Simulation summary

InP(001)-(2×2), H-covered, reaction GaCH3(g) + H* → GaH(CH3)* (insertion in a surface bond) at a surface P atom, 1.39 nm² periodic cell with one H atom on every dimer / r2SCAN+rVV10 / length of the new Ga-P bond in the product: 2.43 Å / length of the new Ga-H bond in the product: 1.55 Å